Computed values

Task: estimate the r²SCAN-D4//rev-vdW-DF2 result for solid Cr(C16H22Si2) (C16H22Si2 has SMILES C[Si](C)(c1ccccc1)[Si](C)(C)c1ccccc1) (molecular crystal, space group Pnma, 4 formula units per primitive cell) (remark: the same calculation in rev-vdW-DF2 missed its lab check on differences between like compounds; melting and decomposition are ignored; this method overstates metal-organics' vapor pressures, on average over tenfold; a very soft mode may overstate the entropy and pressure).
Answer: log10 of the vapor pressure in Pa at 25 °C -1.9, log10 of the vapor pressure in Pa at 100 °C 1.8, log10 of the vapor pressure in Pa at 150 °C 3.6, log10 of the vapor pressure in Pa at 200 °C 5.0 and temperature for a sublimation pressure of 1 Torr 380 K

Q: What does r²SCAN+rVV10//rev-vdW-DF2 give for bulk solid Se₂Cl₂ (molecular crystal, space group P21/c, 4 formula units per primitive cell) (remark: the same calculation in rev-vdW-DF2 missed its lab check on differences between like compounds; melting and decomposition are ignored; the crystal's bond lengths may be wrong, to judge by measurements)?
A: The log10 of the vapor pressure in Pa at -25 °C is 0.7, the log10 of the vapor pressure in Pa at 25 °C is 3.0, the log10 of the vapor pressure in Pa at 75 °C is 4.7 and the temperature for a sublimation pressure of 1 Torr is 276 K.

Task: estimate the PBE0-D4//rev-vdW-DF2 result for bulk solid BNH₃F₃ (molecular crystal, space group Pbca, 8 formula units per primitive cell) (remark: the same calculation in rev-vdW-DF2 missed its lab check on differences between like compounds; melting and decomposition are ignored; the molecule's bonding changes as it leaves the crystal).
Answer: log10 of the vapor pressure in Pa at 25 °C -5.2, log10 of the vapor pressure in Pa at 175 °C 1.3, log10 of the vapor pressure in Pa at 225 °C 2.6, log10 of the vapor pressure in Pa at 275 °C 3.7 and temperature for a sublimation pressure of 1 Torr 477 K

Task: estimate the r²SCAN-D4//rev-vdW-DF2 result for solid Zr(C8H13O3)4 (C8H13O3 has SMILES CC([O-])=CC(=O)OC(C)(C)C) (molecular crystal, space group I41/a, 2 formula units per primitive cell) (remark: the same calculation in rev-vdW-DF2 missed its lab check on differences between like compounds; melting and decomposition are ignored; this method overstates metal-organics' vapor pressures, on average over tenfold; a very soft mode may overstate the entropy and pressure).
Answer: log10 of the vapor pressure in Pa at 200 °C 2.7